Simulation summary

crystal	symmetry	functional	result
hexagonal MnIrGe	P-62m	DFT-r2SCAN	first-neighbor distance r(Ir–Ge) 2.55 Å; first-neighbor distance r(Mn–Ir) 2.68 Å
rhombohedral SrU(BO3)2	R-3	r²SCAN+U	first-neighbor distance r(B–O) 1.38 Å; first-neighbor distance r(U–O) 2.27 Å; first-neighbor distance r(Sr–O) 2.55 Å
rhombohedral Rb3CoAg2H9	R-3m	DFT-r2SCAN	first-neighbor distance r(Co–H) 1.56 Å; first-neighbor distance r(Ag–H) 1.94 Å; first-neighbor distance r(Rb–H) 2.86 Å
monoclinic C6H6N2O8U	Pc	r²SCAN+rVV10	first-neighbor distance r(O–H) 0.98 Å; first-neighbor distance r(C–H) 1.08 Å; first-neighbor distance r(C–O) 1.22 Å; first-neighbor distance r(C–N) 1.33 Å; first-neighbor distance r(U–O) 1.77 Å
trigonal Eu2TeI2	P-3m1	r²SCAN+rVV10	first-neighbor distance r(Eu–I) 3.23 Å; first-neighbor distance r(Eu–Te) 3.27 Å
monoclinic Na5Ca2Al(PO4)4	Cc	DFT-r2SCAN	first-neighbor distance r(P–O) 1.52 Å; first-neighbor distance r(Al–O) 1.73 Å; first-neighbor distance r(Na–O) 2.27 Å; first-neighbor distance r(Ca–O) 2.30 Å
tetragonal CaPd2Si2	P4/nmm	DFT-r2SCAN	first-neighbor distance r(Pd–Si) 2.45 Å; first-neighbor distance r(Ca–Pd) 3.17 Å
CeNiV2O8	P-3m1	r²SCAN+U	first-neighbor distance r(V–O) 1.59 Å; first-neighbor distance r(Ni–O) 2.11 Å; first-neighbor distance r(Ce–O) 2.25 Å
monoclinic C2H8MnN10	P21	r²SCAN+rVV10	first-neighbor distance r(N–H) 1.02 Å; first-neighbor distance r(C–H) 1.09 Å; dNN(N–N) 1.16 Å; first-neighbor distance r(Mn–N) 2.17 Å
rhombohedral YZnPS	R-3m	r²SCAN+rVV10	first-neighbor distance r(Zn–P) 2.42 Å; first-neighbor distance r(Y–S) 2.61 Å
orthorhombic Ca3Rh3Zn8	Immm	DFT-r2SCAN	first-neighbor distance r(Rh–Zn) 2.51 Å; first-neighbor distance r(Ca–Rh) 2.97 Å; first-neighbor distance r(Ca–Zn) 3.02 Å
monoclinic Y4GeTe2S	P2/m	r²SCAN+rVV10	first-neighbor distance r(Y–Ge) 2.82 Å; first-neighbor distance r(Y–S) 2.82 Å; first-neighbor distance r(Y–Te) 3.10 Å